crystal	case	theory	remark	EB(O 1s) − ⟨EB(O 1s, defect-free film)⟩ [eV]
amorphous InGaZnO4 of low density (5.24 g/cm³)	O atom (of a hydroxyl; neighbours Zn at 2.03 Å (which has 4 O), Zn at 2.11 Å (4 O), Zn at 2.12 Å (4 O); H at 0.971 Å; 0.97 Å from the defect) at interstitial H (charge +1; as a hydroxyl; nearest metals Zn at 2.5 Å, Zn at 2.6 Å, Zn at 2.6 Å, In at 2.7 Å and In at 3.2 Å)	r2SCAN ΔSCF	a learned potential made the glass; includes a lasting rearrangement of the glass; without the cell's charged background, about 0.2 eV higher per unit of positive charge	1.40